Ga4BSb5 (space group I-4m2) / PBEsol / heat of formation 0.1 eV atom⁻¹
ZnScZr2 (space group P4mm) / PBEsol / direction-averaged ρλ 19.47 10⁻¹⁶ Ω m² / product of resistivity and electron mean free path in the ab plane 15.30 10⁻¹⁶ Ω m² / VRH Poisson's ratio 0.328 / longitudinal sound velocity vl (polycrystalline) 4.695 km s⁻¹ / transverse wave speed cT in a polycrystalline solid 2.373 km s⁻¹ / Debye temperature ΘD from the average sound velocity 290.8 K
Ru3Zn (space group I4/mmm, No. 139) / HSE06 / elastic modulus C13 201.3 GPa / elastic modulus C33 399.2 GPa / elastic modulus C44 133.2 GPa / VRH Poisson's ratio 0.333 / longitudinal sound velocity vl (polycrystalline) 5.984 km s⁻¹ / transverse wave speed cT in a polycrystalline solid 2.994 km s⁻¹
ordered In0.5Al0.5P0.25Sb0.75 (space group Pmm2, No. 25) / r2SCAN / volume 30 Å³ per atom
AlNbO4 (space group F-43m, No. 216) / PBEsol+U / VRH Poisson's ratio 0.399 / longitudinal sound velocity vl (polycrystalline) 7.551 km s⁻¹ / transverse wave speed cT in a polycrystalline solid 3.092 km s⁻¹ / Debye temperature ΘD from the average sound velocity 362.9 K
CsCdTlCl6 (space group P312), -0.75% biaxial strain in the (0001) plane / PBEsol / volume 34 Å³ per atom
AlBP2 (space group P3m1, No. 156), +1.5% axial strain in the [1-100] direction / PBE0-1/3 / theoretical band gap 2.3 eV
epsilon-Au3In, -3% axial strain in the [001] direction / r2SCAN+D3(BJ)-ATM (remark: doubtful) / E(ε) − E(0) 3.541 meV per atom
TiAlCo2 (space group P4/mmm) / PBEsol (remark: doubtful) / ΔE_mix vs. Pm-3m TiCo and Pm-3m AlCo -51.27 meV per atom
ordered In0.2Ga0.8P0.4As0.6 (space group R3m, No. 160), (0001) biaxial strain, ε = -1.2% / HSE06 (remark: without LO-TO splitting) / highest optical phonon frequency at Γ 382 cm⁻¹
AgRh2Si (space group P4/mmm) / rSCAN / heat of formation -0.4 eV atom⁻¹
ScPtP (space group F-43m) / MACE-MPA-0 (machine-learned potential) / Hill-averaged shear modulus GH 37.48 GPa / E_Hill 103.7 GPa / elastic modulus C11 185.7 GPa / elastic modulus C12 128.3 GPa / elastic modulus C44 44.80 GPa / VRH Poisson's ratio 0.383
ordered Cd0.25Hg0.5Zn0.25S (space group Amm2, No. 38) / Stillinger-Weber (force field) / Debye temperature ΘD from the average sound velocity 243.4 K
VMnSe2 (space group P-4m2) / vdW-DF-C09 / magnetization M 0.0 μB/atom
LaLuTa2O8 (space group C2, No. 5) / r2SCAN+rVV10 / theoretical band gap 4.6 eV
YNi2Ga2C (space group P4/mmm, No. 123) / PBEsol+DMFT / largest paramagnetic-state d-shell local moment at long times 0.032 Bohr magnetons / max. instantaneous d moment 1.027 Bohr magnetons / quasiparticle mass renormalisation 1.081